{"formula": "orthorhombic Zr6FeMg5", "sg": "Immm, no. 71", "xc": "DFT (PBEsol)", "density of states N(E) averaged over approximately E_F ± 0.4 eV [states/eV per atom]": 0.885, "G_VRH [GPa]": 26.60, "polycrystalline Young's modulus (Hill) [GPa]": 70.38, "ν_VRH": 0.323, "v_L (polycrystal) [km/s]": 4.560, "polycrystalline transverse sound velocity [km/s]": 2.333}
{"formula": "RbFeI3", "sg": "P63/mmc", "case": "spins up-down-up-down", "xc": "DFT (LDA)", "density of states N(E) averaged over approximately E_F ± 0.4 eV [states/eV per atom]": 0.828, "largest single-site spin moment (m_max) [μB]": 3.229, "energy difference E − E(ferromagnetic start) [meV per Fe atom]": 63.39}
{"formula": "orthorhombic Ag3Cu3Pt", "sg": "Cmcm, no. 63", "xc": "DFT (r2SCAN)", "density of states N(E) averaged over approximately E_F ± 0.4 eV [states/eV per atom]": 0.283}
{"formula": "monoclinic ordered Ga2.5Al0.5NAs2", "sg": "Cm, no. 8", "case": "-3% uniaxial strain parallel to [001]", "xc": "DFT (LDA)", "remark": "doubtful: the average over energy may be far from the value at the Fermi level itself, and can even change the other way", "density of states N(E) averaged over approximately E_F ± 0.4 eV [states/eV per atom]": 0.041}
{"formula": "triclinic Pd2Cu13", "sg": "P-1, no. 2", "case": "(001) in-plane biaxial strain of +3%, no out-of-plane cell relaxation", "xc": "DFT (r2SCAN)", "density of states N(E) averaged over approximately E_F ± 0.4 eV [states/eV per atom]": 0.318, "energy difference ΔE with respect to the unstrained lattice [meV/atom]": 22.21, "half-trace of the in-plane stress tensor (compression negative) [GPa]": 9.137}
{"formula": "HfTi2Cu4Si4", "sg": "Imm2", "case": "+1% biaxial strain in the (010) plane, other dimensions held", "xc": "DFT (r2SCAN)", "density of states N(E) averaged over approximately E_F ± 0.4 eV [states/eV per atom]": 0.490, "energy difference ΔE with respect to the unstrained lattice [meV/atom]": 2.943, "half-trace of the in-plane stress tensor (compression negative) [GPa]": 3.630}
{"formula": "Ba3SrFe2Se9", "sg": "P3m1", "case": "at 1.5 GPa", "xc": "HSE12s", "remark": "not the ground state", "density of states N(E) averaged over approximately E_F ± 0.4 eV [states/eV per atom]": 0.321, "spin polarization near the Fermi level [%]": -1.82, "largest single-site spin moment (m_max) [μB]": 3.885}
{"formula": "tetragonal WCr2PtC", "sg": "P4/mmm, no. 123", "case": "in the unit cell of WCr2PtN", "xc": "DFT (LDA)", "density of states N(E) averaged over approximately E_F ± 0.4 eV [states/eV per atom]": 1.054, "largest single-site spin moment (m_max) [μB]": 0.482}